Q: What does rev-vdW-DF2 give for Ti on S's site in free-standing monolayer 2H-WS2 (remark: not checked against measurements)?
A: The formation energy when neutral (from hcp Ti and α-S) is 3.13 eV.

Q: What does HSE06 give for an adatom of Pd on free-standing monolayer 2H-MoS2 (remark: a hybrid suits the metal reservoir poorly; not checked against measurements)?
A: The formation energy of the neutral defect relative to bulk fcc Pd is 1.33 eV.

Q: What does rev-vdW-DF2 give for Cr on W's site beside an adatom of H in free-standing monolayer 2H-WSe2 (remark: the same atoms are lower as another defect; its spin or shape changed in this method; a lower bound, as the guest's own compounds aren't counted; not checked against measurements)?
A: The formation energy in the neutral charge state (W-rich, bcc Cr and H$_{2}$ gas as the Cr and H reservoirs) is 1.66 eV and the formation energy in the neutral charge state (Se-rich, bcc Cr and H$_{2}$ gas as the Cr and H reservoirs) is 0.18 eV.

Q: What does HSE06 give for Re on Mo's site beside a vacancy of Te in free-standing monolayer 2H-MoTe2 (remark: a hybrid suits the metal reservoir poorly; a lower bound, as the guest's own compounds aren't counted; not checked against measurements)?
A: The E^f[D^0] at the Mo-rich limit, with hcp Re as the Re reservoir is 2.98 eV and the E^f[D^0] at the Te-rich limit, with hcp Re as the Re reservoir is 2.48 eV.

Task: estimate the HSE06 result for silicon atom replacing selenium in a free-standing 2H-MoSe$_{2}$ monolayer (remark: a lower bound, as the guest's own compounds aren't counted; not checked against measurements).
Answer: formation energy in charge state 0, Mo-rich conditions, with Si in equilibrium with diamond-structure Si 1.73 eV and formation energy in charge state 0, Se-rich conditions, with Si in equilibrium with diamond-structure Si 2.88 eV